Computed values

r2SCAN gives B2 MnAu in Pm-3m (+1.5% biaxial strain in the (111) plane) a N(E) within ~0.4 eV of E_F of 0.431 states/eV per atom and a maximum local spin moment of 4.214 Bohr magnetons. In the lab, unstrained MnAu (distorted CsCl type, P4/mmm) shows an ordered moment of 3.5 μB (for Mn).
LDA gives ZrTiN2 in Cmmm a N(E) within ~0.4 eV of E_F of 0.389 states/eV per atom.
r2SCAN gives TiMoN₂ in P6̄ (+1.6% isotropic strain within the (0001) plane) a N(E) within ~0.4 eV of E_F of 0.284 states/eV per atom, an energy difference ΔE with respect to the unstrained lattice of 9.961 meV/atom and a half-trace of the in-plane stress tensor (compression negative) of 9.682 GPa.
LAK gives Li₂La₂Ti₃Se₁₀ in I4/mmm (under 4 GPa) a N(E) within ~0.4 eV of E_F of 0.113 states/eV per atom.